Q: What does ωB97M-V//ωB97X-D3(BJ) give for F atom loss from gas-phase ReO₃F⁻ to give ReO₃⁻ (remark: not checked against measurements)?
A: The dissociation energy at 0 K is 3.67 eV.

Task: estimate the r2SCAN+rVV10 result for the 180-degree domain wall lying in (100) in ferroelectric Pca21 HfO₂ (under -3% biaxial strain in the plane perpendicular to the polar axis, tetragonal pattern retained, polar layers displaced by ½ unit cell).
Answer: average length of the bonds formed by Hf within a ferroelectric domain 2.117 angstrom, average bond length of Hf at the domain wall 2.153 angstrom and d_mean(Hf) at the domain-wall-motion transition state 2.121 angstrom

Task: estimate the r2SCAN + T-matrix and Boltzmann transport result for interstitial Fe in aluminum nitride (AlN) (charge state +1, 3 unpaired electrons, free-carrier scattering neglected, defect concentration 1 × 10²⁰ cm⁻³, directionally averaged) (remark: this method missed its lab check on dopants that give free carriers; the defect's scattering is probably a little low; leaves out scattering by the defect's spin or reorientation).
Answer: 200 K lattice thermal conductivity 219 W/(m K), 400 K lattice thermal conductivity 115 W/(m K) and 600 K lattice thermal conductivity 81.4 W/(m K)

Task: estimate the RPBE result for the Σ13(320)[001] symmetric tilt GB in fcc Au (remark: the same calculation in r2SCAN missed its lab check).
Answer: grain boundary energy 0.313 J/m^2

Task: estimate the binary-encounter-Bethe (BEB) theory on Hartree-Fock orbitals with an ωB97M-V threshold result for gaseous nBu (name: butyl radical) (remark: not checked against measurements).
Answer: total electron-impact ionization cross section at 70 eV 10.8 Å², total electron-impact ionization cross section at 100 eV 10.5 Å², total electron-impact ionization cross section at 200 eV 8.33 Å², total electron-impact ionization cross section at 500 eV 4.85 Å² and total electron-impact ionization cross section at 1000 eV 2.93 Å²

Task: estimate the optB88-vdW//rev-vdW-DF2 result for CCHCHCCCHO(a) → CCHCHCCCO(a) + H(a) on the Rh(211) facet (remark: not checked against measurements).
Answer: reaction energy for separately adsorbed reactants and products 0.15 eV

Q: What does DFT (r2SCAN) give for diffusion of interstitial As in magnesium oxide (MgO) (path: the lowest for long-range travel, charge -1) (remark: a rival form or path lies close; it may have changed its form; not checked against measurements)?
A: The minimum hopping barrier among orientations at ε_biaxial = -2% in the (001) plane is 0.854 eV and the minimum hopping barrier among orientations at ε_biaxial = +2% in the (001) plane is 0.709 eV.

Q: What does ωB97M-V//ωB97X-D3(BJ) give for the gas-phase dissociative ionization e⁻ + TiCl4(SMe2) → TiCl4⁺ + Me2S + 2 e⁻ (remark: not checked against measurements)?
A: The thermochemical reaction threshold ΔE(0 K) is 11.81 eV.

Q: What does r2SCAN+rVV10 give for tetragonal P42/nmc Hf₀.₅Zr₀.₅O₂ co-doped with Gd on 6.25% of cation sites and F on 3.12% of anion sites (fully relaxed Hf₁₅Zr₁₅Gd₂O₆₂F₂ supercell, one special quasi-random structure) (remark: not checked against measurements)?
A: The orientationally averaged ε∞ is 4.83.

Q: What does rev-vdW-DF2 give for OH on the silicon-terminated (021) surface of C49-phase TiSi₂ (lattice parameters a < c < b)?
A: The smallest bond length between O of the adsorbate and Si of the surface is 1.75 angstrom, the smallest bond length between O of the adsorbate and Ti of the surface is 2.20 angstrom and the O-H bond length of the adsorbed species is 0.98 angstrom.

Task: estimate the ωB97X-D3(BJ) result for the product complex of the gas-phase reaction MoH2Cp2 + Si(NH2)4 → MoH(NH2)Cp2 + SiH(NH2)3 (singlet; second reactant: a molecular model of an amino group; surface modeled: silicon nitride).
Answer: entropy minus the summed entropies of the isolated reactants, all at 1 bar and 298 K -147.9 J/(mol K) and Hirshfeld fragment charge (first reactant) 0.22 e

Q: What does r2SCAN+rVV10//rev-vdW-DF2 give for dissociation of adsorbed Ir(cyclo[CCHCHCHCH]) into Ir* and cyclo[CCHCHCHCH]* on Ir(211) (remark: the same calculation in rev-vdW-DF2 missed its lab check)?
A: The energy barrier for the surface reaction from the adsorbed initial state is 1.43 eV.